Calculated properties

GdNi<sub>3</sub>O<sub>6</sub> (P2<sub>1</sub>/c) by r2SCAN+U => energy above the lowest-energy combination of other phases 92 meV atom⁻¹
IrPtS<sub>5</sub>Zr (P2/m) by r2SCAN+rVV10 => energy above the lowest-energy combination of other phases 56 meV atom⁻¹, cohesive energy E<sub>c</sub> 5.33 eV per atom, electronic density of states at the Fermi level N(E<sub>F</sub>) 0.08 per eV per atom
CuO<sub>3</sub>Zn<sub>3</sub> (Pmm2) by r2SCAN => energy above the lowest-energy combination of other phases 55 meV atom⁻¹, cohesive energy E<sub>c</sub> 3.75 eV per atom, electronic density of states at the Fermi level N(E<sub>F</sub>) 0.07 per eV per atom
CrMoO<sub>6</sub>Ti (P4<sub>2</sub>nm) by r2SCAN+U => energy above the lowest-energy combination of other phases 10 meV atom⁻¹
Co<sub>4</sub>Cr<sub>2</sub>P<sub>3</sub> (Pnma) by r2SCAN => energy above the lowest-energy combination of other phases 1 meV atom⁻¹, cohesive energy E<sub>c</sub> 4.53 eV per atom, electronic density of states at the Fermi level N(E<sub>F</sub>) 0.52 per eV per atom
AlHTe (P2<sub>1</sub>/c) by r2SCAN+rVV10 => energy above the lowest-energy combination of other phases 7 meV atom⁻¹, cohesive energy E<sub>c</sub> 3.18 eV per atom
TeZn (R3m) by HSE06+D3 => energy above the lowest-energy combination of other phases -319 meV atom⁻¹
AuBiCeO<sub>6</sub>Sr (P2/m) by r2SCAN (remark: with spin-orbit coupling) => energy above the lowest-energy combination of other phases 87 meV atom⁻¹
C<sub>2</sub>HfO<sub>5</sub> (P-1) by r2SCAN+rVV10 => energy above the lowest-energy combination of other phases 94 meV atom⁻¹
Fe<sub>10</sub>O<sub>30</sub>V<sub>9</sub> (P1) by r2SCAN+U => energy above the lowest-energy combination of other phases 38 meV atom⁻¹
Ba<sub>2</sub>CaCs<sub>6</sub>I<sub>12</sub> (R-3) by r2SCAN => energy above the lowest-energy combination of other phases 21 meV atom⁻¹
SrAcFeTaO6 (P21) by r2SCAN+U => energy above the lowest-energy combination of other phases -13 meV atom⁻¹